formula	symmetry	theory	length of lattice vector a [Å]	lattice parameter c [Å]	ρ [g/cm³]	average nearest-neighbor distance ⟨dNN⟩ [Å]
S4 Te2 Zr3	P3m1, no. 156	r²SCAN+D3(BJ)	3.763	18.61	4.783	2.637